First-principles data

monoclinic GeO$_{8}$Si$_{3}$ (Cc, monoclinic); r²SCAN; highest Γ-point phonon frequency of the simulation cell 1189 cm⁻¹; mixing enthalpy with respect to C2/c SiO$_{2}$ and C2/c GeO$_{2}$ 6.835 meV/atom
MgSiO3 (R3c), at 4.5 GPa; M06; calculated electronic band gap 8.8 eV; vs experiment: MgSiO3 (enstatite, Pbca) at ambient pressure: band gap 8.8 eV (300 K, normal-incidence specular reflectance)
orthorhombic CdMg$_{2}$O$_{3}$ (Immm, orthorhombic); SevenNet-l3i5 (machine-learned potential); volume 11 Å³ per atom
Mg2Pd3Si (R-3m); r²SCAN+rVV10; calculated electronic band gap 0.0 eV
α-stannous selenide (Pnma, orthorhombic), +1.6% strain along [100], no Poisson relaxation; LDA (remark: without LO-TO splitting); highest phonon wavenumber at q = 0 (without LO–TO splitting) 180 cm⁻¹
Y6Ge3Se2S (C2/m); r²SCAN+D3(BJ)-ATM; volume 24 Å³ per atom
orthorhombic AuO$_{2}$Rb (Cmcm, orthorhombic); PBEsol+D3(BJ) (remark: doubtful: it relaxed to a cell whose proportions differ from the given one's by over 8%); E$_{form}$ -0.8 eV per atom
tetragonal CuNaSe$_{4}$SnZn (I$\bar{4}$, tetragonal); SOGGA; volume 25 Å³ per atom
monoclinic Al$_{3}$As$_{5}$Ga$_{2}$ (Cm, monoclinic), under an applied pressure of 1 GPa; HISS+SOC; calculated minimum direct energy gap 2.652 eV
orthorhombic Au$_{5}$Nb (Cmmm, orthorhombic); AM05; electronic density of states near the Fermi level (within about 0.2 eV) 0.865 states/eV per atom
MgO (magnesium monoxide), -2% uniaxial strain parallel to [001]; evGW0@r²SCAN; calculated electronic band gap 8.3 eV; vs experiment: unstrained MgO (rock-salt, Fm-3m): band gap 7.8 eV (approximate)
Ba4PbO5 (I4), +3% biaxial strain in the (001) plane, other dimensions held; PBEsol; min. optical phonon freq. at Γ (imag. as negative) -91.60 cm⁻¹; direction-averaged optical dielectric constant 4.923; direction-averaged n(0) 2.219; refractive index difference n$_{e}$ − n$_{o}$ -0.047